DFT results

At the GGA-PBEsol level, a Ru substitutional on Rh in CeRhIn$_5$ (space group P4/mmm) (1 in 4) shows an energy of substitution of 1.01 eV.

According to r²SCAN, the (010) surface plane of YPtAg (space group Cmcm) (14.3 Å film) has a mean NN distance of 2.809 Å, a film thickness (nucleus to nucleus) of 12.74 Å and a smallest interatomic separation of 2.740 Å.

According to r²SCAN, Ag$_8$PdZnAl$_2$ (space group I4mm) (far pair) (remark: doubtful) has a defect pairing energy (negative when pairing is favourable) of 0.143 eV.

According to r²SCAN, a sheet of LaH$_2$Cl has a conduction band minimum below the vacuum level of 3.84 eV.

According to HSE, Ge substituting for P in Mg2BiPO6 (space group Cmcm) (1 in 4) has a calculated maximum bandgap in the neighbourhood of the Fermi energy of 3.041 eV, a calculated highest occupied to lowest unoccupied eigenvalue gap of 1.785 eV, a net spin magnetic moment per cell of 1 μ_B and a largest local magnetic moment (spin contribution) of 0.736 μ_B.

According to HISS, the (110) surface of W8Cr (space group I4/mmm) (13.2 Å film) has a calculated bandgap of 0.00 eV.

At the r2SCAN+D3(BJ)-ATM level, the (11$\bar{2}$0) surface plane of MgTiN$_2$ (space group R$\bar{3}$m) (7.5 Å film) shows a calculated bandgap of 0.77 eV.

According to optB88-vdW, Mo₃TeSSe₄ (space group No. 8) (remark: doubtful: it includes the strain energy of another functional's geometry) has an E$_f$ of -0.62 eV/atom.